ZrP2O6F2 (space group P-3m1), (0001) surface, ending in F over P, from the bulk band edges by HSE06 => ionization energy 9.19 eV
HfZr3O8 (space group I-42m), (001) surface, ending in 2 O over 2 Zr, from the bulk band edges by HSE06 => ionization energy 8.93 eV
yttrium cadmium indium sulfide (YCdInS4) (space group Imma), neutral In vacancy, In-rich limit by r2SCAN => formation energy without structural relaxation 6.51 eV, total magnetic moment change ΔM 1 Bohr magnetons
zinc beryllium selenide (ZnBe3Se4) (space group P-43m), Fe at the Zn position, in the growth regime where the defect forms most readily by r²SCAN with HSE06 band edges (remark: further charges may be stable) => ΔH_f (E_F = E_VBM + E_g/2) 0.45 eV
silver zinc indium telluride (AgZn2InTe4) (space group I-42m), (101) surface plane, half a layer of Ag termination above Te by r²SCAN+rVV10 => mean tensile surface stress (τ_11 + τ_22)/2 0.1 N/m
CaAl12Si4O27 (space group P-3), (10-10) surface plane, O termination above AlO, O and O by r2SCAN => surface energy γ 2.34 J/m2
CaMg3GeN4 (space group Cm), Al on Ge's site by r²SCAN with HSE06 band edges => ε(0/-) − E_v 0.09 eV, E_c − ε(0/-) 2.24 eV
strontium yttrium tantalate (space group I4/m), (110) surface plane, O termination above YTaO2, from the bulk band edges by r2SCAN => ionization energy 5.88 eV
copper indium hafnium sulfide (CuInHfS4) (space group Imma), Hf vacancy by r²SCAN with HSE06 band edges (remark: further charges may be stable) => ε(2+/+) − E_v 0.33 eV, E_c − ε(2+/+) 0.97 eV, ε(+/0) − E_v 0.43 eV, E_c − ε(+/0) 0.87 eV, ε(0/2-) − E_v 0.83 eV, E_c − ε(0/2-) 0.47 eV
BaHf(BO3)2 (space group R-3c), Hf-on-Ba antisite by DD-RSH-CAM => ε(-/2-) − E_v 7.34 eV, E_c − ε(-/2-) 1.34 eV, ε(2-/3-) − E_v 7.41 eV, E_c − ε(2-/3-) 1.27 eV, ε(3-/4-) − E_v 7.82 eV, E_c − ε(3-/4-) 0.86 eV
AgPSe (space group Pnma), (100) surface plane, Se termination above Ag by r2SCAN => vertical relaxation of surface selenium (negative towards the centre of the slab) 0.07 Å
calcium titanium oxide (Ca4Ti3O10) (space group Pbca), (010) surface plane, 3 O termination above 2 Ca by r2SCAN => surface energy γ 1.09 J/m2
scandium aluminum nitride (ScAlN2) (space group Pmc2_1), N_i migration, path: the easiest by HSE06 on a learned potential's paths => activation barrier for hopping 1.36 eV
zinc blende SiGe, complex formed by a F interstitial and As at the Si position, ordered alloy structure by HSE06 (remark: As_Si–F_i(+2) can rearrange into a lower defect) => metastable ε(2+/+) − E_v 0.37 eV, metastable E_c − ε(2+/+) 0.72 eV
alpha-quartz germanium oxide (space group P3_121), complex formed by a Ge vacancy and P at the Ge position by PBE0 (remark: the host may rearrange around P_Ge–v_Ge(+1); P_Ge–v_Ge can rearrange into a lower defect; v_Ge can rearrange into a lower defect) => E_bind ((P_Ge–V_Ge)⁺ from P_Ge⁺ + V_Ge⁰, energy released on pairing) 1.27 eV
Cu2Cd0.75Zn0.25GeSe4 (space group I-42m), randomly mixed alloy by HSE06 => calculated band gap including spin-orbit coupling 0.80 eV, calculated bowing parameter b of the energy gap -0.04 eV
yttrium cobalt silicide (YCo2Si) (space group Cmcm), (010) surface plane, Y termination above Co by r2SCAN => workfunction 3.05 eV
Rb2Li2SiO4 (space group P-1), Si vacancy, in the growth regime where the defect forms most readily by r²SCAN with HSE06 band edges (remark: further charges may be stable) => ΔH_f (E_F = E_VBM + E_g/2) 3.00 eV
ZrSiO4 (space group I41/amd), P on Si's site by PBE0 => metastable ε(+/0) − E_v 6.35 eV, metastable ε(0/-) − E_v 5.65 eV
BaCuO2 (space group Cmcm), (111) surface, ending in half a plane of Cu over O by r2SCAN => local magnetic moment of the topmost Cu atoms 0.18 Bohr magnetons
lutetium copper silicide (Lu3Cu4Si4) (space group Immm), (100) surface plane, Lu3Cu4Si4 termination above Lu3Cu4Si4 by r2SCAN => workfunction 4.24 eV
hafnium dioxide (space group Pca2_1), Ta at the Hf position by r²SCAN with HSE06 band edges (remark: further charges may be stable) => 0–0 transition energy for hole capture starting from charge state 0 4.60 eV, Franck–Condon shift for hole capture at charge 0 0.91 eV, average vibrational quantum for hole capture by a center of charge 0 76 meV, lower-bound estimate of the Huang–Rhys parameter S for hole trapping in charge state 0 12.0, classical barrier for nonradiative hole capture in charge state 0 3.76 eV, peak emission energy E_em for hole capture at charge 0 (if radiative) 3.69 eV
Zn4SeS3 (space group P-43m), Li at the Zn position by r²SCAN with HSE06 band edges (remark: further charges may be stable) => ε(0/-) − E_v 0.36 eV, E_c − ε(0/-) 2.67 eV
Ba3InSe4Br (space group I4/mcm), N at the Se position by HSE06 (remark: further charges may be stable) => ε(3+/2+) − E_v 0.56 eV, E_c − ε(3+/2+) 2.58 eV, ε(2+/+) − E_v 0.61 eV, E_c − ε(2+/+) 2.54 eV, ε(+/-) − E_v 1.34 eV, E_c − ε(+/-) 1.81 eV